DFT results

[PBEsol] γ-TaNO, under biaxial strain of -2.4% in the (001) plane: energy relative to the unstrained cell = 23.65 meV/atom, mean in-plane stress, positive in tension = -11.83 GPa
[r2SCAN] Sn₂SeTe (No. 59), keeping the Pb₂SeTe lattice: density of states within about 0.2 eV of the Fermi level = 0.063 states/eV per atom
[PET-OMat-S+D3(BJ) (machine-learned potential)] Sc₃CuP₂Te₂ (No. 115) (remark: doubtful: it relaxed to a cell whose proportions differ from the given one's by over 8%): volume = 24 Å³ per atom
[r2SCAN] BiSc₂S (No. 12): lattice constant a = 6.756 Å, lattice constant b = 3.901 Å, lattice constant c = 7.029 Å, density = 6.263 g/cm³, mean distance to the nearest neighbour = 2.731 Å, mean distance from Bi to its 6 nearest neighbours = 2.964 Å